Simulation summary

According to r²SCAN, CsAlF4 [I41/a] has a computed bandgap of 7.89 eV.
At the PET-MAD, anharmonic (SCPH), static frequency at 300 K (on a structure that the potential relaxed and DFT didn't) level, sodium protactinium oxide (NaPaO3) [Im-3] (temperature: 300) shows a static SCPH frequency of the lowest zone-center optical mode at 300 K using an MLIP of 78 cm^-1.
According to r2SCAN+rVV10, niobium selenide (Nb5Se2) [I4/mmm] has a magnetic moment per atom of 0.00 μ_B/atom.
According to HSE06, potassium yttrium telluride (KYTe2) [R-3m] has a computed minimum direct band gap of 3.04 eV.
At the PBE0 level, lithium lutetium fluoride (LiLuF4) [I4_1/a] shows a magnetic moment per atom of 0.00 μ_B/atom.
According to PBE, Mn2Fe4Ir3Pt3 [P4/mmm] has a maximum on-site magnetic moment of 3.57 μB, a Js of 0.00 T, an unsigned degree of spin polarisation at EF of 0.0 % and an E(lowest non-FM order) − E(FM) of -230 meV per magnetic atom.
According to r²SCAN, NaLi3SrP2 [R3m] has a cell volume per atom of 19.6 Å³ per atom.
According to HSE06, K2MnS2 [Ibam] has a magnetic moment per atom of 0.00 μ_B/atom.
According to r²SCAN, potassium cadmium phosphide (KCdP7) [R3] has a crystallographic density Dx of 2.49 g/cm3, a signed distance to the hull of all other phases (positive above) of 65 meV/atom and a cohesion energy of 3.06 eV atom⁻¹.
At the r²SCAN level, magnesium niobium fluoride (Mg2Nb3F15) [P2/m] (remark: the magnetic order is undecided) shows a maximum on-site magnetic moment of 0.80 μB, a Js of 0.14 T, an unsigned degree of spin polarisation at EF of 100 % and an E(lowest non-FM order) − E(FM) of 0.0 meV per magnetic atom.
At the r2SCAN+U level, barium yttrium cobalt oxide (BaYCo4O7) [Cm] shows a maximum on-site magnetic moment of 2.78 μB, a Js of 0.07 T and an E(lowest non-FM order) − E(FM) of -66 meV per magnetic atom. Experiment gives BaYCo4O7 (orthorhombic Pbn2_1, Pna21) an ordered moment of 2.19 μB (for Co, 2 K, Co in kagome layers, neutron diffraction).
At the r²SCAN level, cesium bismuth hafnium oxide (CsBiHf2O6) [Pmn2_1] shows a ΔHf of -2.78 eV atom⁻¹.
According to r²SCAN, Y3Ni2 intermetallic [C2/m] has a ΔHf of -0.30 eV atom⁻¹.
According to r²SCAN, manganese nickel arsenide (Mn4Ni3As4) [P-43m] has a cell volume per atom of 15.3 Å³ per atom.
According to PET-MAD, harmonic (on a structure that the potential relaxed and DFT didn't), cesium protactinium selenide (CsPaSe3) [Pm-3m] (element: Cs) has a frequency of the softest zone-centre optic mode with a machine-learning interatomic potential (negative when imaginary) of 64 cm^-1, a MLIP highest zone-center phonon frequency without the non-analytical correction of 167 cm^-1, a lowest vibrational wavenumber among modes that double the unit cell (machine-learned force field, negative when imaginary) of 25 cm^-1, a MLIP minimum phonon frequency ω_min (negative if imaginary, otherwise 0) of 0 cm^-1, a highest phonon frequency from a machine-learned interatomic potential of 250 cm^-1 and an average vibrational frequency calculated with a machine-learned force field of 95 cm^-1.
According to r2SCAN+rVV10, rubidium palladium antimonide (Rb8Pd3Sb8) [C2/m] has a ΔHf of -0.53 eV atom⁻¹.
At the rev-vdW-DF2 level, yttrium aluminum telluride (YAlTe3) [I-4m2] shows a ΔHf of -0.84 eV atom⁻¹.
According to PBE, BiGaTeO6 [P-31c] has a magnetic moment per atom of 0.00 μ_B/atom.
At the HSE06 level, Nd2O3 [R-3c] (remark: 4f levels left out) shows a computed minimum direct band gap of 5.66 eV. When Nd2O3 (C-form, Ia-3) is measured, the optical gap is 4.0 eV (film, 298 K, UV absorption edge).
At the r2SCAN+rVV10 level, rhombohedral BiFeO3 [R3c] shows a maximum on-site magnetic moment of 3.74 μB, a Js of 0.00 T and an E(lowest non-FM order) − E(FM) of -293 meV per magnetic atom. When BiFeO3 (R3c) is measured, the ordered moment is 3.8 μB (for Fe, approximate). When BiFeO3 (R3c) is measured, the saturation magnetisation is 0.0013 T (298 K, approximate, epitaxial film of an antiferromagnet).
According to PBE, magnesium manganese hydride (Mg2MnH7) [Cmcm] has a magnetic moment per atom of 0.00 μ_B/atom.
According to evGW0, NaHSO4 [Cc] has a computed bandgap of 10.39 eV.
At the r²SCAN level, Chevrel phase CaMo6S8 shows a crystallographic density Dx of 5.18 g/cm3, a signed distance to the hull of all other phases (positive above) of -17 meV/atom, a cohesion energy of 4.98 eV atom⁻¹ and a Fermi-level density of states of 0.68 per eV per atom.
At the r²SCAN level, NiHg [Pm-3m] shows a magnetic moment per atom of 0.00 μ_B/atom.